First-principles data

Crystal & Symmetry & Case & Theory & Remark & Defect formation energy [eV] \\
\hline
LaCo2Zn5 & Immm & neutral Zn interstitial, 32-atom cell, from the pure elements & DFT-HSE06 & doubtful: it includes the strain energy of another functional's geometry & 1.31 \\